DFT results

HSE06 hybrid DFT predicts that marcasite-type NiSe2 (space group Pnnm) has a DOS near EF (about ±0.2 eV) of 0.393 states/eV per atom. MS-PBEl predicts that MnPt2Al4 (space group R-3m) has a DOS near EF (about ±0.4 eV) of 0.403 states/eV per atom, a degree of spin polarisation around EF of -15.85 % and a largest single-site spin moment (m_max) of 3.498 μB. SG4 predicts that HfTiPd4O12 (space group No. 12) has a ΔH_mix relative to TiPd2O6 (P-31m) and HfPd2O6 (P-31m) of 7.954 meV/atom. MACE-MPA-0 (machine-learned potential) predicts that Fe2Ni5 (space group No. 12) has a volume of 11 Å³/atom.